{"formula": "SnTe₂S₆", "sg": "P3̄", "case": "anion: S", "xc": "r2SCAN+rVV10", "energy of hydrolysis to H2S [eV per H₂O]": 0.12}